First-principles data

With r2SCAN+rVV10, we obtain for the etch step (*Si)SiI3 + HCl(g) → *SiH + SiI3Cl(g) (HCl breaking the last Si-Si back bond) on Si(111), with one H on each top Si atom (1.15 nm² cell) (remark: its k-points omit Γ, so the gap may be too wide) a bottom of the slab's unoccupied states relative to vacuum at the end of the step, with any evolved gas removed of -3.62 eV. Calculations on P incorporated on the Ga sublattice in corundum-type Ga2O3 (defects of charge +2, no scattering by free electrons or holes, mean over crystal directions) with PBEsol (partly with r2SCAN force constants) + T-matrix and Boltzmann transport (remark: the same calculation in r2SCAN missed its lab check on dopants that give free carriers; the defect's scattering is probably a little low) yield a number density of defects degrading the 300 K lattice thermal conductivity by 10% of 1.3e+20 cm^-3. With HSE06 on r2SCAN geometries, we obtain for an O atom (bonded to 2 In and 1 Ga; 2.79 Å from the defect) at interstitial H (charge -1; as H on metal; nearest metals In at 1.8 Å, Zn at 2.3 Å, In at 2.8 Å, Zn at 3.0 Å and Zn at 3.1 Å) in amorphous mixed oxide of indium, gallium and zinc in the atomic proportions 4:2:3 (remark: such values missed their lab check; a learned potential made the glass; usually not the lowest form at this charge) an oxygen-17 quadrupolar coupling C_Q of 4.72 MHz. Calculations on a freestanding (10-10)-oriented film of wurtzite ZnO (P63mc, 6 cation layers thick) (2×1 cell, with 1 × (O replaced by 2 Cl) on each face per 34 Å² cell) with r2SCAN+rVV10 (remark: not checked against measurements) yield an average bond length d_avg in cation layer 1 from the surface (mean of both sides of the slab) of 2.076 angstrom, an average bond length d_avg in cation layer 2 from the surface (mean of both sides of the slab) of 1.971 angstrom and an average bond length d_avg in cation layer 3 from the surface (mean of both sides of the slab) of 1.970 angstrom. Calculations on an isolated pair of neutral Si and Co atoms (lowest electronic state found, classical scattering by the repulsive part of the potential, by centre-of-mass energy) with scalar-relativistic r2SCAN (remark: not checked against measurements) yield a momentum-transfer cross section at 100 eV of 2.81 Å², a momentum-transfer cross section at 300 eV of 1.72 Å², a momentum-transfer cross section at 1000 eV of 0.849 Å² and a momentum-transfer cross section at 3000 eV of 0.391 Å². Calculations on the reaction Al(N(CH3)2)(dmap)* → Al(N(CH3)2)* + dmap* on Al/Ni-terminated NiAl(110) (dmap: 1-dimethylamino-2-propoxide) with harmonic transition-state theory on optB88-vdW//rev-vdW-DF2 (remark: the same calculation in rev-vdW-DF2 missed its lab check on barriers; a much lower path may exist; DFT didn't follow the whole path) yield a log10 of the forward rate coefficient in s⁻¹ at 200 °C of -4.1, a log10 of the forward rate coefficient in s⁻¹ at 300 °C of -0.9, a log10 of the forward rate coefficient in s⁻¹ at 400 °C of 1.4 and a log10 of the reverse rate coefficient in s⁻¹ per surface site at 300 °C, for unit coverages of the reacting species of 7.2. Calculations on the gas-phase dissociation nOctSH → CH3CH2CH2CH2CH2CH2CH2CHSH + H (parent molecule: 1-octanethiol) with CCSD(T)//ωB97X-D3(BJ) (remark: not checked against measurements) yield a BDE at 0 K of 3.97 eV. Calculations on the reaction SiH2I2(g) + e⁻ → SiH2I⁺(g) + I(g) + 2e⁻ with CCSD(T)//ωB97X-D3(BJ) (remark: not checked against measurements) yield a thermodynamic threshold energy at 0 K of 10.62 eV. With PBE0-D3(BJ)//ωB97X-D3(BJ), we obtain for dissociative electron ionisation of isolated IrI(CO) (products: IrI, CO⁺, 2 e⁻) (remark: not checked against measurements; a ground state's spin is unsure) a thermodynamic threshold energy at 0 K of 16.64 eV. Calculations on the gas-phase reaction PdMe2(PMe3)2 → PdMe(PMe3)2 + Me with a collision-limit estimate on ωB97M-V//PBE0-D3(BJ) (remark: not checked against measurements) yield a log10 of the upper-bound first-order rate constant (s⁻¹) in the high-pressure limit at 200 °C of -6.0, a log10 of the upper-bound first-order rate constant (s⁻¹) in the high-pressure limit at 300 °C of -1.6 and a log10 of the upper-bound first-order rate constant (s⁻¹) in the high-pressure limit at 400 °C of 1.5. Calculations on the reaction GeCl(NH2)2(g) + e⁻ → Ge(NH2)2⁺(g) + Cl(g) + 2e⁻ with ωB97M-V//ωB97X-D3(BJ) (remark: not checked against measurements) yield a thermodynamic threshold energy at 0 K of 10.66 eV. With transition-state theory on RPBE//r2SCAN+rVV10, we obtain for the etch step *CuBr + *Br → CuBr2(g) (the Cu is an adatom, and takes Br from the terrace) on Cu(100) with 1.0×10¹⁴ Br/cm² on its terrace (periodic surface cell, 1.01 nm² in area) (remark: not checked against measurements; a higher saddle may lie on the way; the products lie above the transition state) a decimal logarithm of the rate constant for surmounting the barrier (s⁻¹) at T = 25 °C of 10.0, a decimal logarithm of the rate constant for surmounting the barrier (s⁻¹) at T = 250 °C of 11.0 and a decimal logarithm of the rate constant for surmounting the barrier (s⁻¹) at T = 600 °C of 11.5. Calculations on gaseous AlMe3(py) (name: trimethyl(pyridine)aluminium) with binary-encounter-Bethe (BEB) theory on Hartree-Fock orbitals with an ωB97M-V threshold (remark: not checked against measurements) yield an electron-impact ionisation rate coefficient for Maxwellian electrons at kT = 2 eV of 7.2e-16 m³/s, an electron-impact ionisation rate coefficient for Maxwellian electrons at kT = 3 eV of 5.4e-15 m³/s, an electron-impact ionisation rate coefficient for Maxwellian electrons at kT = 5 eV of 3.3e-14 m³/s and an electron-impact ionisation rate coefficient for Maxwellian electrons at kT = 10 eV of 1.7e-13 m³/s. With r2SCAN+rVV10, we obtain for MoO2Cl2 on θ-TaN(0001) carrying a complete NH overlayer in the lattice sites of the next N layer (molecular adsorption, coverage 1.12 nm⁻²) (remark: an idealized termination) a smallest interatomic distance between non-bonded adsorbate Mo and surface H atoms of 2.92 angstrom, a largest change in Mo-Cl bond length on adsorption of 0.049 angstrom and a largest change in Mo-O bond length on adsorption of 0.032 angstrom. With CCSD(T)//ωB97X-D3(BJ), we obtain for the gas-phase dissociative ionization e⁻ + SiCl(OH)3 → SiCl(OH)2 + OH⁺ + 2 e⁻ (remark: not checked against measurements) a thermodynamic threshold energy at 0 K of 18.74 eV. Calculations on the first transition state in the aqueous cleavage of the Si-H bond of SiH(GeH3)2-H (a cluster model of SiGe) by HF2⁻ (3 further explicit waters, etchant at 1 mol/L, associative path; at this point: Si-F forms) with B3LYP-D4/C-PCM yield a silicon–hydrogen separation along the bond to the leaving group of 1.485 angstrom, an imaginary frequency (absolute value) of 57 cm⁻¹, a r(Si–F, forming) of 2.054 angstrom and an angle between the incoming and leaving groups at the reaction center of 83 °. With r2SCAN with a full core hole, we obtain for an O atom (neighbours Ga at 1.92 Å (which has 5 O), Zn at 1.92 Å (4 O), Zn at 1.95 Å (4 O), In at 2.41 Å (6 O)) in amorphous mixed oxide of indium, gallium and zinc in the atomic proportions 1:2:1 (defect-free, melt-quenched sample 4, broadened by 1 eV, energy scale aligned to the experimental peak of ZnO) (remark: such values missed their lab check; a learned potential made the glass) an O K-edge absorption onset at a cross section of 0.25 Mb of 532.30 eV, a normalized first moment of the O K-edge XAS spectrum over 528–548 eV of 539.12 eV, a X-ray absorption peak energy E_p (O K edge, 1st of 3 peaks) of 535.0 eV, an energy of the 2nd of 3 peaks in the O K-edge XANES of 538.7 eV and an O K-edge absorption peak energy (3rd of 3 peaks) of 541.4 eV. With r2SCAN+rVV10, we obtain for the initially clean α-Al2O3(0001) surface with 5.1 O atoms per nm² each replaced by 2 Cl (periodic surface cell, 1.37 nm² in area) (remark: a rebuilt layer, which a real surface needn't reach) an average Bader atomic charge before the modification, for lifted surface Al bonded to 4 of the added Cl of 2.60 e and a mean Bader charge after the modification, lifted surface Al bonded to 4 Cl of the added atoms of 2.47 e. With ωB97M-V//ωB97X-D3(BJ), we obtain for gaseous YH(OEt)2 (name: diethoxohydridoyttrium) an Y(5s) character of the attached electron's orbital at the anion's equilibrium geometry of 37 %, an Y(4d) character of the attached electron's orbital at the anion's equilibrium geometry of 20 %, a H(1s) character of the attached electron's orbital at the anion's equilibrium geometry of 4 %, a residual weight of the relaxed anion's extra-electron orbital after projecting out the occupied free-atom shells of 37 % and a r_rms (added-electron orbital, anion at its optimized geometry) of 2.7 angstrom. Calculations on a freestanding 1.07-nm-thick (0001)-oriented thin film of Ru [P6_3/mmc] (thickness of 5 atomic planes) with RPBE on rescaled r2SCAN geometries (remark: this method missed its lab check on elements' work functions) yield a WF of 4.74 eV. Calculations on Pt incorporated on the Mg sublattice in B1 MgO with DD-RSH-CAM yield a q_max (stable charge states) of 2 e and a q_min (lowest stable charge state) of -2 e. With HSE06-D3(BJ)//r2SCAN+rVV10, we obtain for the reaction SiH2Cl2(g) → SiH2Cl* + Cl* (dissociative adsorption) at the two atoms of one dimer (bare Si and bare Si) on H-terminated Si(001)-(2×1) apart from the reaction site, with one Ge atom in the nearest equivalent top-layer site not bonded to the reaction site (slab model with a 2.36 nm² lateral cell) (remark: r2SCAN+rVV10 missed its lab check on barriers) an activation energy from the adsorbed state of 0.01 eV, a transition-state energy relative to the separated reactants of -0.52 eV, a barrier for the reverse reaction of 1.98 eV and an overall energy barrier (largest rise from any state to a later one) of 0.01 eV. With HSE06, we obtain for the complex formed by an interstitial N atom and an interstitial N atom in 4H-SiC (4H polytype, charge -1, spin 1/2, about C1 symmetry, nucleus: N with 1 C at 1.40 Å and 2 Si at 1.68 to 1.76 Å, part of the defect, 2.17 Å from the atom with the most spin) (remark: this charge is never the stable one) a site-projected net spin of p character (PAW sphere) of 0.046 electrons. With LDA on r2SCAN+rVV10 geometries, we obtain for a substrate-free Hf0.5Zr0.5O2 film 6 cation layers thick, cut parallel to the (110) plane of the tetragonal P42/nmc crystal (orientation referred to a 3.6 Å × 3.6 Å × 5.2 Å cell, cation planes alternately Hf and Zr, 1 surface O per 26 Å² on each face replaced with 2 F apiece) (remark: not checked against measurements) an energy of the parent bulk crystal relative to the bulk monoclinic (P21/c) phase of 84.7 meV per cation.